Zn20Fe2Zr (Fd-3m) | r²SCAN | magnetic polarization J: 0.10 T | spin polarisation at the Fermi level: -12 %
Zn2Ni9Cr (P4/mmm) | r²SCAN | magnetic polarization J: 0.086 T | spin polarisation at the Fermi level: -67 %
Sn4VHf (I4/mcm) | r²SCAN | magnetic polarization J: 0.081 T | spin polarisation at the Fermi level: -62 %
CeCr3B4O12 (R32) | r2SCAN+U | magnetic polarization J: 0.59 T
ordered FeTe0.5S1.5 (Pm) | r²SCAN | magnetic polarization J: 0.018 T | spin polarisation at the Fermi level: 1 %
CoMoF6 (R-3) | r2SCAN+U | magnetic polarization J: 0.11 T
GaFeZr (Imma) | r²SCAN | magnetic polarization J: 0.36 T | spin polarisation at the Fermi level: 2 %
Zn2NiNb (I4/mmm) | r²SCAN | magnetic polarization J: 0.14 T | spin polarisation at the Fermi level: -26 %
Co5Th (P6/mmm) | r²SCAN | magnetic polarization J: 0.96 T | spin polarisation at the Fermi level: -72 % [measured: saturation moment per atom = 0.783 μB (0 K)]
V3SBr7 (Cm) | r2SCAN+U+rVV10 | magnetic polarization J: 0.25 T
GaCrMn2 (P4/mmm) | r²SCAN | magnetic polarization J: 0.83 T | spin polarisation at the Fermi level: -15 %
Bi3In3Sc10 (P-62m) | r²SCAN | magnetic polarization J: 0.039 T | spin polarisation at the Fermi level: -3 %